| formula | space group | case | method | remark | result |
|---|---|---|---|---|---|
| α-Al2O3 | R-3c, #167 | Pt atom occupying an Al lattice site (PtAl), charge -3, atom: Al with 6 O at 1.77 to 2.24 Å, 3.0 Å from the defect | HSE06 ΔSCF on r2SCAN geometries | such values missed their lab check, which had only other elements | core-level Al 2p binding-energy shift (relative to the perfect crystal) -1.42 eV |
| a single Cu adatom on Ru(0001) under 1.5% of biaxial compression | - | - | r2SCAN+rVV10 | not checked against measurements; the program warned about an electronic state | hopping diffusion barrier in the easiest direction 0.114 eV |